Calculated properties

When gallium-site boron complexed with a nitrogen-site vacancy in wurtzite GaN [P6₃mc] (charge +3) is calculated with DFT-r2SCAN (remark: such values missed their lab check, which had only other elements), the initial-state Ga 2p core-level shift (CLS) in binding energy vs. pristine bulk, mean over 2 atoms 3.8 Å from the defect centre is 1.06 eV.